Q: What does DFT-r2SCAN give for PtSc2Y (Immm, #71)?
A: The Vzz(Y) is -5.64 ×10²¹ V/m², the EFG asymmetry parameter η at the Y site is 0.07, the Vzz(Sc) is 3.80 ×10²¹ V/m², the EFG asymmetry parameter η at the Sc site is 0.45, the abs(CQ) for Sc is 20.2 MHz and the frequency of the uppermost Sc NQR line is 4.25 MHz.

Task: estimate the r²SCAN+rVV10 result for Sc3Ag2CsSe6 (C2/m, #12).
Answer: Vzz(Cs) -8.36 ×10²¹ V/m², EFG asymmetry parameter η at the Cs site 0.91, abs(CQ) for Cs 0.693 MHz, frequency of the uppermost Cs NQR line 0.135 MHz, Vzz(Ag) -7.96 ×10²¹ V/m² and EFG asymmetry parameter η at the Ag site 0.28